Computed values

PBEsol run on Hg4Se3Te in R3m, on the lattice of Cd4Se3Te (remark: without LO-TO splitting) finished: highest phonon wavenumber at q = 0 (without LO–TO splitting) = 178 cm^-1